First-principles data

r2SCAN+U gives Li2FeGaO4 in P2/m a density of 4.70 g/cm³ and an energy above competing phases of 39 meV/atom.
r2SCAN+rVV10 predicts that TlCdBr3 in Cmcm has a theoretical least direct gap of 3.32 eV.
r2SCAN+rVV10 gives Ta2VFe3Sb3 in Imm2 a bulk modulus of 189 GPa.
GGA-PBE gives TaRuGe in Ima2 a density of 12.64 g/cm³, an energy above competing phases of -38 meV/atom, a cohesive energy of 6.57 eV/atom and a states at Fermi level of 0.58 per eV per atom.